DFT results

| crystal | space group | functional | mean distance from Sb to its 22 nearest neighbours [Å] |
|---|---|---|---|
| Zr6BiSb2O6 | Fmmm | r²SCAN | 3.432 |